Compound, Space group, Functional, Magnetic moment at the Mg site [μB], Magnetic moment at the Zr site [μB], Magnetic moment at the Fe site [μB]
FeMgZr2, P4/mmm, DFT-r2SCAN, -0.04, -0.44, 1.98